DFT results

Nb3WMo2 [Imma], (001)-oriented surface, 6.8 Å thin film | HSE06 hybrid DFT | computed energy gap 0.00 eV
V4W3Mn [P4/mmm], (110)-oriented surface, 8.5 Å thin film | HSE06 hybrid DFT | work function 4.86 eV
Cs2TaI6 [Fm-3m], (111) surface, 19.7 Å film | DFT-LDA (remark: doubtful: it includes the strain energy of another functional's geometry) | surface energy 0.10 J m⁻²
CrRh [P4/mmm], (110)-oriented surface, 11.1 Å thin film | r2SCAN meta-GGA | net spin moment 1.62 μB per atom
TaW2Mo [F-43m], (110)-oriented surface, 4.5 Å thin film | r2SCAN meta-GGA | surface energy 3.16 J m⁻²
ordered Zr0.5Ti0.5Pd [P4/mmm], (110)-oriented surface, 8.7 Å thin film | DFT (PBEsol) | DOS within ~0.2 eV of EF 1.105 states/eV per atom
Pt7Cu2 [P-31m], point defect Ni_Cu, substitution level 1/6 | PET-OMat-S (machine-learned potential) | substitutional energy 0.25 eV
Mg4La2PdAu [Amm2], neutral N interstitial, 32-atom cell | TM | DOS within ~0.4 eV of EF 0.597 states/eV per atom